DFT results

rev-vdW-DF2 gives subsurface interstitial N under the Al-terminated RuAl(100) surface (the most weakly bound atom of an adsorbed layer of 5.6 N atoms/nm² (4 per cell), with the others left on the surface, most stable site 2.15 to 4.3 Å deep) a vibrational frequency of N in the fixed host (lowest of three modes) of 495 cm⁻¹, a vibrational frequency of N in the fixed host (middle of three modes) of 507 cm⁻¹ and a vibrational frequency of N in the fixed host (highest of three modes) of 723 cm⁻¹.
transition-state theory on optB88-vdW//r2SCAN+rVV10 predicts that (cyclopentadienyl)tris(dimethylamido)hafnium adsorbed on Si(100)-2×1:H, with a single H on every dimer atom (simulation cell cross-section 1.18 nm²) (remark: not checked against measurements) has a log10 of the rate constant of molecular desorption in s⁻¹ (150 °C) of 9.8, a log10 of the rate constant of molecular desorption in s⁻¹ (250 °C) of 11.6 and a log10 of the rate constant of molecular desorption in s⁻¹ (350 °C) of 12.7.
harmonic transition-state theory on r2SCAN+rVV10//rev-vdW-DF2 predicts that the dissociation of adsorbed CH<sub>3</sub>CNHCH<sub>3</sub> into adsorbed CH<sub>3</sub>CNHCH<sub>2</sub> and H on Ir(111) (remark: the same calculation in rev-vdW-DF2 missed its lab check on barriers) has a log10 of the forward rate constant in s⁻¹ (200 °C) of 5.3, a log10 of the forward rate constant in s⁻¹ (300 °C) of 6.8, a log10 of the forward rate constant in s⁻¹ (400 °C) of 7.8 and a log10 of the backward rate constant in s⁻¹ (300 °C, per site at unit coverages) of 3.4.
r2SCAN+rVV10 on rescaled rev-vdW-DF2 geometries gives N substituting for one Si atom at a depth of 0.7 Å in Si/Ti-terminated TiSi(210) (axes b < c < a, N relaxes off the site) (remark: the same calculation in rev-vdW-DF2 missed its lab check on pure metals) a substitution energy (N taken from gaseous NH3 minus 3/2 H2, Si returned to solid Si) of 1.37 eV and a segregation energy (from the like site 5.0 Å deep, negative if this site is favored) of -0.17 eV.
PBEsol predicts that rutile TiO2 with 2 Y for Ti and 1 O vacancy in 8 formula units (lowest arrangement found, (110) film clamped to the lattice of IrO2, space group Cm) (remark: not checked against measurements; the rutile cell is partly reconstructed; for one orientation of the dopants) has a computed band gap of 2.68 eV.
PBEsol + defect scattering theory gives off-center F on Nb's site in Al<sub>3</sub>Nb (niobium trialuminide) in #139 (Strukturbericht D0_22) (remark: not checked against measurements; only the initial slope, as a whole at.% may add far less; may not be converged with the cell's size) a residual resistivity in the dilute limit (averaged over directions) of 102 μΩ cm per at.%.
r2SCAN+rVV10 predicts that one potassium atom on free-standing graphene with a six-atom hole (one ring) whose 6 rim atoms are replaced by nitrogen (remark: not checked against measurements; the atom falls into the opening, which then holds it; leaving the opening costs more) has a barrier to pass through the sheet from where it lands of 0.00 eV.
rev-vdW-DF2 gives adsorbed SiClF on Si-terminated tetragonal WSi<sub>2</sub>(112) a net Bader charge on the adsorbate of -0.06 e, a work function change on adsorption (one adsorbate per 1.24 nm²) of 0.31 eV and a highest harmonic wavenumber of the adsorbate of 815 cm-1.